When BaSrZr2O6 [Imm2] is calculated with WC (remark: doubtful: it includes the strain energy of another functional's geometry), the energy of mixing from SrZrO3 and BaZrO3 in the Imma structure is 9.508 meV/atom.